Computed values

crystal  system  method  remark  ΔE of dissociation at 0 K [eV]
the gas-phase dissociation InH(OiPr)⁻ → In(OiPr)⁻ + H  -  ωB97M-V//ωB97X-D3(BJ)  not checked against measurements  2.62
reaction CrOCl2⁺(g) → CrCl2⁺(g) + O(g)  -  ωB97M-V//ωB97X-D3(BJ)  not checked against measurements; unsure, as CCSD(T) disagrees  3.48
gas-phase dissociation CF3COMe⁻ → CF3CO + CH3⁻  parent molecule: 1,1,1-trifluoroacetone  ωB97M-V//ωB97X-D3(BJ)  not checked against measurements  3.94
breakup of the free Cu(PF3)⁺ cation into a neutral Cu atom and the fragment ion PF3⁺  -  ωB97M-V//ωB97X-D3(BJ)  not checked against measurements  5.30
gas-phase dissociation InMe(OSiH3)⁻ → InMe + SiH3O⁻  -  ωB97M-V//ωB97X-D3(BJ)  not checked against measurements  1.60
reaction GeF3Cl⁺(g) → GeF2Cl⁺(g) + F(g)  -  ωB97M-V//ωB97X-D3(BJ)  not checked against measurements  1.92
reaction BaF2⁺(g) → BaF⁺(g) + F(g)  -  ωB97M-V//ωB97X-D3(BJ)  not checked against measurements  0.67
gas-phase dissociation BH3(NCMe)⁻ → BH2(NCMe) + H⁻  NCMe: acetonitrile  ωB97M-V//ωB97X-D3(BJ)  not checked against measurements  2.53
gas-phase dissociation TiCl2(OMe)2⁺ → TiCl(OMe)2 + Cl⁺  -  ωB97M-V//ωB97X-D3(BJ)  not checked against measurements  6.98
the gas-phase dissociation RuI2(CO)4⁺ (rearranged) → RuI2(CO)3⁺ (rearranged) + CO  -  ωB97M-V//ωB97X-D3(BJ)  not checked against measurements  1.51
the gas-phase dissociation Si2H3⁻ → SiHSiH⁻ + H  parent molecule: disilenyl radical  ωB97M-V//ωB97X-D3(BJ)  not checked against measurements  3.37
the gas-phase dissociation InCl(OMe)⁺ → In(OMe)⁺ + Cl  -  ωB97M-V//ωB97X-D3(BJ)  not checked against measurements  2.49